Simulation summary

Crystal & Space group & System & Functional & Result & expt. \\
\hline
orthorhombic YSc$_3$InN$_5$(010) surface & Imm2 & 6.9 Å film & DFT (PBEsol) & mean distance to the nearest neighbour 2.227 Å; distance between the film's outermost nuclei 4.708 Å; shortest distance between two atoms 2.144 Å & - \\
cubic HgTe(110) surface & F$\bar{4}$3m & 11.8 Å film & SCAN & electron affinity 4.7 eV & HgTe (F-43m): electron affinity = 5.5 eV \\